Computed values

Crystal  Method  Remark  Result
hexagonal MoSe₂(0001)/trigonal Ba₅Ta₄O₁₅(0001) interface  r²SCAN+rVV10  -  ideal work of separation 0.38 J m-2; shortest nearest-neighbour distance across the interface 3.46 Å; dipole-induced potential shift at the interface 0.41 eV
BP(110)–Pt₃Sn interface  r²SCAN  -  interfacial energy γ 0.64 J m-2
cubic VN(100)/cubic Ge(100) Schottky contact  r²SCAN+rVV10 with HSE06 band edges  this method failed a lab check: a barrier's change between two metals on one substrate  Schottky barrier to the conduction band 0.77 eV; Schottky barrier to the valence band -0.10 eV
hexagonal MoP(0001)/trigonal Ge₂Sb₂Te₅(0001) interface  r²SCAN+rVV10  -  shortest nearest-neighbour distance across the interface 2.63 Å; dipole-induced potential shift at the interface -0.17 eV
tetragonal Cu₂CdGeSe₄(103)/monoclinic AlGa₃N₄(010) [wurtzite (11-20)] interface  r²SCAN+rVV10  -  ideal work of separation 0.68 J m-2; shortest nearest-neighbour distance across the interface 1.90 Å; dipole-induced potential shift at the interface 0.43 eV
OsRu on amorphous SiO2  r²SCAN with HSE06 band edges  a learned potential made the glass; doubtful  Schottky barrier to the valence band 4.789 eV
Pm-3n W(111) on P63/mmc MoTe2(0001)  r²SCAN+rVV10 with HSE06 band edges  this method failed a lab check: a barrier's change between two metals on one substrate  Schottky barrier to the conduction band 0.52 eV; Schottky barrier to the valence band 0.69 eV
Im-3m Cr(100) on Pm-3m BaSnO3(100)  r²SCAN+rVV10 with HSE06 band edges  this method failed a lab check: a barrier's change between two metals on one substrate  Schottky barrier to the conduction band -0.80 eV; Schottky barrier to the valence band 3.38 eV
hexagonal WSe₂(0001)/rhombohedral CdCN₂(01-12) interface  r²SCAN+rVV10  -  ideal work of separation 0.37 J m-2; shortest nearest-neighbour distance across the interface 3.11 Å; dipole-induced potential shift at the interface -0.09 eV
hexagonal V₂AlC(0001)/orthorhombic NiSb₂(010) interface  r²SCAN+rVV10  -  ideal work of separation 2.81 J m-2; shortest nearest-neighbour distance across the interface 2.51 Å; contact potential 0.15 eV
cubic AlP(110)/orthorhombic La₃TaO₇(001) interface  r²SCAN+rVV10  -  ideal work of separation 1.80 J m-2; shortest nearest-neighbour distance across the interface 1.81 Å; dipole-induced potential shift at the interface 2.25 eV
GaN(0001)–CuZn interface  r²SCAN  -  interfacial energy γ 1.28 J m-2
Ni(111) on N-terminated Ta₂N(11−21)  r²SCAN+rVV10  -  interfacial distance 1.28 Å
RuAl(110) on OsO₂(110)  r²SCAN+rVV10  -  interfacial distance 1.36 Å
orthorhombic Cu₂GeTe₃(010)/hexagonal CdS(11-20) Schottky contact  r²SCAN+rVV10 with HSE06 band edges  this method failed a lab check: a barrier's change between two metals on one substrate  Schottky barrier to the conduction band 0.40 eV; Schottky barrier to the valence band 1.79 eV
GaN/amorphous HfO₁.₂₂N₀.₅₂ interface  r²SCAN with hybrid band edges  a learned potential made the glass; this method failed a lab check: barrier for electrons  ΔEc (insulator relative to the semiconductor) 0.974 eV